{"compound": "ScHf3N4", "space_group": "#65", "method": "r2SCAN", "theoretical density [g cm⁻³]": 11.48, "E_hull (compound itself excluded from the hull) [meV per atom]": 8, "E_coh [eV per atom]": 7.29, "density of states at the Fermi level [per eV per atom]": 0.27}
{"compound": "LiCa2Ga3", "space_group": "#8", "method": "r2SCAN, from the optical spectrum", "Drude plasma energy ħω_p [eV]": 3.84}